DFT results

## gaseous CH2CHCHCCCH2, 10 Pa in a N2 background of 100 Pa
unimolecular rate theory on ωB97M-V//PBE0-D3(BJ) results
remark: this method missed its lab check on main-group rates; faster routes may be missing
log10 of an upper bound on the summed rates of all one-step unimolecular decomposition channels in s⁻¹ at 100 °C: -34.4
log10 of an upper bound on the summed rates of all one-step unimolecular decomposition channels in s⁻¹ at 200 °C: -23.4
log10 of an upper bound on the summed rates of all one-step unimolecular decomposition channels in s⁻¹ at 300 °C: -16.2
log10 of an upper bound on the summed rates of all one-step unimolecular decomposition channels in s⁻¹ at 400 °C: -11.2
lower bound on the temperature at which the total one-step unimolecular decomposition rate reaches 0.01 s⁻¹: 710 °C

## H-covered Si0.5Ge0.5(001)-2×1, strained to the lattice of Si (−2.0%), reaction SiH2(g) + H* → SiH3* (insertion in a surface bond) at a surface Si atom, 2.36 nm² cell
r2SCAN+rVV10 results
remark: not checked against measurements; a structure isn't fully relaxed; one random arrangement of the alloy
reaction energy relative to the separated reactants: -2.99 eV

## clean W(110), reaction AlMe3 → AlMe2* + Me* (AlMe3 = trimethylaluminium) at a full inhibitor layer of aniline (bound by aniline → C6H6N* + ½ H2; 2.0 per nm²), lateral cell area 1.48 nm², under 10 Pa of gas
transition-state theory on rev-vdW-DF2//r2SCAN+rVV10 results
remark: not checked against measurements; with estimated vibrations
log10 of forward reaction events per site per second at 250 °C, disregarding the reverse reaction: 4.4

## wurtzite GaN (space group #186), Ti interstitial, charge +2, spin 1, about C3v symmetry, nucleus: Ti with 6 N at 2.12 to 2.34 Å and 6 Ga at 2.34 to 2.65 Å, part of the defect and with the most spin
PBEsol on HSE06 geometries results
remark: not checked against measurements
quadrupole coupling constant eQV_zz/h for titanium-47: 35.5 MHz